Computed values

Ti3SnO8 (space group P-43m) was studied in DFT-r2SCAN, where its calculated lowest direct bandgap equals 2.780 eV.

ScInOSe2 (space group P4/nmm) was studied in DFT-HSE06, where its wavenumber of the lowest-lying optical phonon at the Brillouin zone centre (negative if imaginary) equals 21.97 cm-1.

Cs2NaInI4 (space group P2/m) was studied in mBEEF, where its calculated band gap equals 3.34 eV.

Within DFT-r2SCAN, Mo2SnP (space group Pmn21) is found to have a N(E) within ~0.2 eV of E_F of 0.657 states/eV per atom.